Computed values

When tricalcium borate in R-3c, no. 167 is calculated with r2SCAN, Reuss's bound at 300 K, the Reuss bulk modulus KR at 300 K (r2SCAN) is 79.1 GPa.